{"compound": "gas-phase dissociation SiCl2(OEt)⁻ → SiCl2 + OEt⁻", "method": "ωB97M-V//ωB97X-D3(BJ)", "remark": "not checked against measurements", "D(0 K) [eV]": 3.96}
{"compound": "the gas-phase dissociation InMe2(OtBu)⁺ → InMe(OtBu) + CH3⁺", "method": "ωB97M-V//ωB97X-D3(BJ)", "remark": "not checked against measurements", "D(0 K) [eV]": 4.36}
{"compound": "gas-phase dissociation GeF4(OH2)⁻ (in loosely held pieces) → GeF3(OH2)⁻ (as loosely held pieces) + F", "method": "ωB97M-V//ωB97X-D3(BJ)", "remark": "not checked against measurements", "D(0 K) [eV]": 2.81}
{"compound": "gas-phase dissociation AlMe2(NEtMe)⁺ → AlMe2⁺ + NEtMe", "method": "ωB97M-V//ωB97X-D3(BJ)", "remark": "not checked against measurements", "D(0 K) [eV]": 2.52}
{"compound": "fragmentation of gas-phase RhBr(CO)₂⁺ to CO⁺ and neutral RhBr(CO)", "method": "ωB97M-V//ωB97X-D3(BJ)", "remark": "not checked against measurements", "D(0 K) [eV]": 6.81}
{"compound": "the gas-phase dissociation PdCp(allyl)⁺ → Pd(allyl)⁺ + Cp", "method": "ωB97M-V//ωB97X-D3(BJ)", "remark": "not checked against measurements", "D(0 K) [eV]": 2.47}
{"compound": "gas-phase unimolecular decomposition of the IrCl(PF₃) cation to the IrCl cation and neutral PF₃", "method": "ωB97M-V//ωB97X-D3(BJ)", "remark": "not checked against measurements", "D(0 K) [eV]": 2.43}
{"compound": "dissociation of ReO₃H⁻ into ReO₃⁻ and H in the gas phase", "method": "ωB97M-V//ωB97X-D3(BJ)", "remark": "not checked against measurements", "D(0 K) [eV]": 1.64}
{"compound": "gas-phase dissociation Co(CO)2(NO)(CNMe)⁻ → Co(CO)2(NO) + CNMe⁻ (as loosely held pieces)", "system": "CNMe: methyl isocyanide", "method": "ωB97M-V//ωB97X-D3(BJ)", "remark": "not checked against measurements; spin-contaminated", "D(0 K) [eV]": 2.07}
{"compound": "gas-phase dissociation ZnEt(SMe)⁻ → ZnEt⁻ + SMe", "method": "ωB97M-V//ωB97X-D3(BJ)", "remark": "not checked against measurements", "D(0 K) [eV]": 2.56}
{"compound": "gas-phase dissociation AlHMeCl⁻ → AlMeCl⁻ + H", "method": "ωB97M-V//ωB97X-D3(BJ)", "remark": "not checked against measurements", "D(0 K) [eV]": 2.36}
{"compound": "gas-phase dissociation GaMe2(dmae)⁺ → GaMe2 + dmae⁺ (rearranged)", "system": "dmae: 2-dimethylaminoethoxo", "method": "ωB97M-V//ωB97X-D3(BJ)", "remark": "not checked against measurements", "D(0 K) [eV]": 1.58}
{"compound": "Ru(OH)₃⁻ + OH dissociation channel of gas-phase Ru(OH)₄⁻", "method": "ωB97M-V//ωB97X-D3(BJ)", "remark": "not checked against measurements; a ground state's spin is unsure", "D(0 K) [eV]": 4.00}
{"compound": "gas-phase dissociation PH2(NEt2)⁺ → PH2⁺ + NEt2", "method": "ωB97M-V//ωB97X-D3(BJ)", "remark": "not checked against measurements", "D(0 K) [eV]": 4.82}
{"compound": "the gas-phase dissociation SiMeI⁺ → SiI⁺ + CH3", "method": "ωB97M-V//ωB97X-D3(BJ)", "remark": "not checked against measurements", "D(0 K) [eV]": 1.89}
{"compound": "gas-phase dissociation InCl2(NEtMe)⁻ → InCl(NEtMe) + Cl⁻", "method": "ωB97M-V//ωB97X-D3(BJ)", "remark": "not checked against measurements", "D(0 K) [eV]": 1.94}
{"compound": "gas-phase dissociation MoMeF2⁻ → MoF2⁻ + CH3", "method": "ωB97M-V//ωB97X-D3(BJ)", "remark": "not checked against measurements; a ground state's spin is unsure", "D(0 K) [eV]": 2.39}
{"compound": "unimolecular gas-phase decomposition of the rearranged SiH₃O monocation to SiH₃ + O⁺", "system": "parent molecule: siloxy radical", "method": "ωB97M-V//ωB97X-D3(BJ)", "remark": "not checked against measurements; unsure, as CCSD(T) disagrees", "D(0 K) [eV]": 12.31}
{"compound": "gas-phase dissociation ScCl2(OiPr)⁺ → ScCl2 + OiPr⁺ (rearranged)", "method": "ωB97M-V//ωB97X-D3(BJ)", "remark": "not checked against measurements", "D(0 K) [eV]": 0.93}
{"compound": "the gas-phase dissociation RhH⁻ → Rh⁻ + H", "method": "ωB97M-V//ωB97X-D3(BJ)", "remark": "not checked against measurements; an atom's spin-orbit lowering may be too small", "D(0 K) [eV]": 2.76}
{"compound": "Ir(O₂CH)₂⁻(g) → Ir(O₂CH)(g) + O₂CH⁻(g)", "method": "ωB97M-V//ωB97X-D3(BJ)", "remark": "not checked against measurements; a ground state's spin is unsure", "D(0 K) [eV]": 3.01}
{"compound": "the gas-phase dissociation AlF3(C2H4)⁺ (in loosely held pieces) → AlF3 + C2H4⁺", "method": "ωB97M-V//ωB97X-D3(BJ)", "remark": "not checked against measurements", "D(0 K) [eV]": 0.42}
{"compound": "gas-phase dissociation 2-C5F8⁻ → CF3CCCF2CF2 + F⁻", "system": "parent molecule: octafluoro-2-pentyne", "method": "ωB97M-V//ωB97X-D3(BJ)", "remark": "not checked against measurements", "D(0 K) [eV]": 3.06}
{"compound": "gas-phase dissociation Ta(NMe2)3⁺ → Ta(NMe2)2⁺ + NMe2", "method": "ωB97M-V//ωB97X-D3(BJ)", "remark": "not checked against measurements; a ground state's spin is unsure; spin-contaminated", "D(0 K) [eV]": 4.46}
{"compound": "the gas-phase dissociation CH2ClCH2Cl⁺ → CH2ClCHCl + H⁺", "system": "parent molecule: 1,2-dichloroethane", "method": "ωB97M-V//ωB97X-D3(BJ)", "remark": "not checked against measurements", "D(0 K) [eV]": 7.02}
{"compound": "reaction SiFBrI⁺(g) → SiFBr(g) + I⁺(g)", "method": "ωB97M-V//ωB97X-D3(BJ)", "remark": "not checked against measurements", "D(0 K) [eV]": 3.76}
{"compound": "unimolecular decomposition NbCl₅(PH₃)⁻ → Cl⁻ + NbCl₄(PH₃) in vacuum", "method": "ωB97M-V//ωB97X-D3(BJ)", "remark": "not checked against measurements", "D(0 K) [eV]": 2.40}
{"compound": "gas-phase dissociation TaCl4(NEt2)⁺ → TaCl4⁺ + NEt2", "method": "ωB97M-V//ωB97X-D3(BJ)", "remark": "not checked against measurements; the ion is at best metastable", "D(0 K) [eV]": 2.09}
{"compound": "gas-phase dissociation GaH3(thf)⁻ (in loosely held pieces) → GaH3⁻ + THF", "system": "thf: tetrahydrofuran", "method": "ωB97M-V//ωB97X-D3(BJ)", "remark": "not checked against measurements; the ion is at best metastable; a dipole-bound anion wouldn't show in this basis", "D(0 K) [eV]": 0.30}
{"compound": "gas-phase dissociation Al(MeCp)⁺ → Al + MeCp⁺", "method": "ωB97M-V//ωB97X-D3(BJ)", "remark": "not checked against measurements; a ground state's spin is unsure", "D(0 K) [eV]": 4.45}
{"compound": "gas-phase dissociation SiH(NHMe)⁺ → SiH⁺ + NHMe", "method": "ωB97M-V//ωB97X-D3(BJ)", "remark": "not checked against measurements", "D(0 K) [eV]": 3.81}
{"compound": "gas-phase dissociation SiCpF3⁻ → SiF3⁻ + Cp", "method": "ωB97M-V//ωB97X-D3(BJ)", "remark": "not checked against measurements; the ion is at best metastable", "D(0 K) [eV]": 0.66}